Simulation summary

Within LAK, AlGa4AsSb4 in Cm is found to have a Ga$_5$AsSb$_4$–Al$_5$AsSb$_4$ mixing energy (Cm endmembers as reference) of 6.819 meV per atom.